DFT results

CoMnBr4 [C2/m]
functional: r²SCAN+U+rVV10
single-layer total magnetization: 8 μB per formula unit
single-layer thickness (outermost atoms, center to center): 3.00 Å
single-layer strain on separation from the parent crystal: 0.0 %
stacking period per layer in the parent crystal: 6.19 Å
min. interlayer contact length: 3.85 Å

Al2O3, Mo migration by the interstitial mechanism, corundum, charge +3, unpaired electrons: 3
functional: RPA+ on HSE06's orbitals
remark: 1 of the search's elastic bands or relaxations gave no result, which could hide a lower path; this method missed its lab check
E_mig for diffusion along [0 0 1]: 3.86 eV

SrV2O6 [C2/m], F on O's site, site 4i at 0.32 0 0.85
functional: r²SCAN with HSE06 band edges
remark: The perfect crystal gains by a distortion that a defect or a carrier set off in another calculation, so it is probably unstable at 0 K, and these numbers are for the undistorted form
(+1/0) level relative to the valence band maximum: 2.48 eV
(+1/0) level's depth below the conduction band minimum: 1.52 eV

kyawthuite (BiSbO₄) [C2/c, #15], Sb-site vacancy
functional: HSE
(-2/-3) level relative to the valence band maximum: 2.03 eV
(-2/-3) level's depth below the conduction band minimum: 2.27 eV
(-3/-5) level relative to the valence band maximum: 2.89 eV
(-3/-5) level's depth below the conduction band minimum: 1.41 eV

Cr₄InAuS₈ [F4̄3m, #216], (3 1 1) face, terminated by half a layer of S, with Cr, 2 S, S, S and Au beneath, from the bulk band edges
functional: r²SCAN
valence band maximum below the vacuum level: 6.17 eV

CaFe2O4-type Gd₂BaO₄, (1 0 0) face, terminated by half a layer of Ba, with O beneath
functional: r²SCAN
surface energy σ: 0.95 J/m^2

SnCdCu₂Se₃S [Cm, #8], substitutional Al impurity at the Sn site, in the growth that favours it most
functional: r²SCAN with HSE06 band edges
formation energy for E_F in the middle of the band gap: 0.79 eV

GaCd₂AgSe₄ [I4̄2m, #121], Ga-site vacancy
functional: r²SCAN+rVV10 with HSE06 band edges
remark: further charges may be stable
(-2/-3) level relative to the valence band maximum: 1.38 eV
(-2/-3) level's depth below the conduction band minimum: 0.07 eV

delta-NbN, dilute substitutional B impurity at the N site
functional: r²SCAN
solution energy E_sol at solute saturation: -0.03 eV
volume change ΔV: 3.1 Å³ per solute atom

GaInCuAgTe₄ [I4̄, #82], Ga-site vacancy
functional: r²SCAN+rVV10 with HSE06 band edges
remark: further charges may be stable
no. of unpaired electrons for defect charge 0: 1
no. of unpaired electrons for defect charge -2: 1
no. of unpaired electrons for defect charge -3: 0.00

Li₆HoB₃O₉ [P2₁/c, #14], O-site vacancy, site 4e at 0.41 0.55 0.32
functional: DD-RSH-CAM
remark: 4f levels left out
(-1/-2) level relative to the valence band maximum: 8.41 eV
(-1/-2) level's depth below the conduction band minimum: 0.71 eV

ordered CuGa₀.₅Al₀.₅Te₂ [I4̄2m, #121], (1 0 1) face, terminated by half a layer of Ga, with Te beneath
functional: r²SCAN+rVV10
surface energy σ: 0.73 J/m^2

WNb₁₂O₃₃ [C2, #5], (0 0 1) face, terminated by half a layer of O, with O and Nb beneath, from the bulk band edges
functional: r²SCAN
valence band maximum below the vacuum level: 7.80 eV

(Bi₀.₈₇₅Cr₀.₁₂₅)₂Te₃ [R3̄m, #166], randomly mixed alloy
functional: r²SCAN+rVV10
mean atomic volume: 34.0 A^3/atom

SrGa2As2 [P2/m], (001) surface, ending in Ga over As and Sr, from the bulk band edges
functional: HSE
electron affinity (EA): 2.81 eV

4H-SiC, Si-site vacancy neighboring a substitutional Al impurity at the Si site
functional: HSE
remark: Al_Si–v_Si(-4) may not be converged; Al_Si–v_Si can rearrange into a lower defect
(-3/-4) level relative to the valence band maximum: 3.03 eV
(-3/-4) level's depth below the conduction band minimum: 0.11 eV

ScCo6Ge4 [P-6m2], (10-10) surface, ending in Sc over Co
functional: r²SCAN
workfunction: 3.48 eV

PdBaS₂ [Cmcm, #63], neutral Pd-site vacancy, Pd-rich
functional: r²SCAN+rVV10
defect formation energy: 1.47 eV

SmCoIn5 [P4/mmm], (001) surface, ending in 2 In over Co
functional: r²SCAN
workfunction: 4.03 eV

BN [F4̄3m, #216], Pd hopping between interstitial positions, zinc-blende, doubly positive, unpaired electrons: 2
functional: r²SCAN
remark: If the spin changes on the way, to 0 unpaired electrons, the barrier in r2SCAN could be as low as 2.29 eV; In HSE06 the form with 0 unpaired electrons is 0.10 eV lower, and its own barrier is 2.36 eV
3D migration barrier: 2.39 eV

monoclinic Dy₂O₃, (1 0 0) face, O-terminated, with Dy beneath, from the bulk band edges
functional: HSE
remark: 4f levels left out
valence band maximum below the vacuum level: 6.26 eV

monoclinic ZrO2 [P21/c], Sc on Zr's site next to Si on Zr's site
functional: HSE
net magnetic moment of the defect with charge 0: 1 Bohr magnetons
net magnetic moment of the defect with charge -1: 0 Bohr magnetons

SrLuCuS3 [Cmcm], Mg on Lu's site
functional: r²SCAN with HSE06 band edges
(0/-1) level relative to the valence band maximum: 0.05 eV
(0/-1) level's depth below the conduction band minimum: 2.22 eV

cubic GaAs, substitutional Sn impurity at the Ga site neighboring a substitutional N impurity at the As site
functional: HSE
remark: shallow levels aren't counted
highest stable charge state: 1 e
minimum stable charge: -1 e